Computed values

surface-hydroxylated m-ZrO₂(001) (7.5 OH_br/nm²), C atom (in C4H10Al; bonded to 2 H, C and Al; one of 2 alike) of the adsorbed product of the step O-H* + AlEt3 → O-AlEt2* + C2H6, coverage = 0.93/nm2
functional: PBEsol ΔSCF on r²SCAN+rVV10 geometries
remark: not checked against measurements; the product may have lower forms
ΔBE(C 1s) vs. C bonded to 2 H, C and Al in AlEt3(g): -1.38 eV